compound; space group; case; method; result
Mn2PtNi5; P4/mmm; -; BLYP; "mean density of states in a window of roughly ±0.2 eV centred on E_F 0.946 states/eV per atom; spin polarization ratio near the Fermi energy 8.65 %; maximum atom-resolved spin moment 3.179 μ_B"
TiGePTe2; -; sheet; r2SCAN meta-GGA; mean density of states in a window of roughly ±0.2 eV centred on E_F 0.369 states/eV per atom